PET-MAD-S 1.6 (machine-learned potential) run on orthorhombic YZrCu2 (Amm2, no. 38) finished: bulk modulus = 79 GPa
DD-PBE0 run on monoclinic ordered Cs0.5Rb0.5HSe (Pm, no. 6) finished: theoretical smallest direct gap = 5.025 eV
r2SCAN run on cubic SrCu2 (Fd-3m, no. 227), at the lattice parameters of SrPt2 finished: density of states within about 0.2 eV of the Fermi level = 0.649 states/eV per atom
PET-OMAD-S (machine-learned potential) run on tetragonal LaIn2Al (P4/mmm, no. 123) finished: volume = 24.4 Å³/atom
PBEsol+D3(BJ) run on monoclinic ordered SrLaAgSe1.5S1.5 (Cm, no. 8) (remark: doubtful: it includes the strain energy of another functional's geometry) finished: energy of mixing from SrLaAgSe3 and SrLaAgS3 in the C2/m structure = 13.62 meV/atom
SevenNet-0 (machine-learned potential) run on rhombohedral ordered In0.5Ga0.5P0.5Sb0.5 (R3m, no. 160) finished: volume = 28.2 Å³/atom
PBEsol run on tetragonal Ni4BC (P4/mmm, no. 123), at the lattice parameters of Ag4BC finished: density of states within about 0.2 eV of the Fermi level = 0.559 states/eV per atom
MACE-MPA-0 (machine-learned potential) run on tetragonal NbMoCu6 (P4/mmm, no. 123) finished: elastic constant C44 = 91.23 GPa, Poisson's ratio (Hill average) = 0.395, longitudinal speed of sound in a polycrystal = 5.144 km/s, transverse speed of sound in a polycrystal = 2.147 km/s, elastic Debye temperature = 305.2 K
GFN1-xTB (tight binding) run on trigonal Ga2AlPAs2 (P3m1, no. 156) finished: elastic constant C44 = 28.28 GPa, Poisson's ratio (Hill average) = 0.276, Vickers hardness (empirical estimate) = 4.744 GPa, longitudinal speed of sound in a polycrystal = 4.913 km/s, transverse speed of sound in a polycrystal = 2.732 km/s, elastic Debye temperature = 319.3 K
vdW-DF3-opt1 run on zinc-blende ZnS (F-43m), -2% uniaxial strain along [001] finished: energy relative to the unstrained cell = 1.540 meV/atom, uniaxial stress, positive in tension = -1.073 GPa
PBEsol run on scheelite-type lutetium orthovanadate, +2.4% biaxial strain parallel to (110), zero out-of-plane strain finished: theoretical band gap = 2.48 eV [expt.: unstrained LuVO4 (I41/amd): band gap 3.8 eV (single crystal)]
PBEsol run on tetragonal HfRh4Zn2Ga (P4/mmm, no. 123) finished: elastic constant C33 = 292.6 GPa, elastic constant C44 = 105.2 GPa, Poisson's ratio (Hill average) = 0.314, longitudinal speed of sound in a polycrystal = 5.272 km/s, transverse speed of sound in a polycrystal = 2.745 km/s, elastic Debye temperature = 379.4 K
HISS run on rhombohedral LaPdGaSi (R3m, no. 160) finished: theoretical band gap = 0.00 eV
rev-vdW-DF2 run on In4Al2NAs5 (Pm) finished: formation energy = -0.19 eV/atom
sX-LDA run on zinc blende beryllium sulfide (F-43m, no. 216), +2% (110) biaxial strain finished: volume = 14.3 Å³/atom
HISS run on tetragonal SrRuIrAs2 (I-4m2, no. 119) finished: density of states within about 0.2 eV of the Fermi level = 0.264 states/eV per atom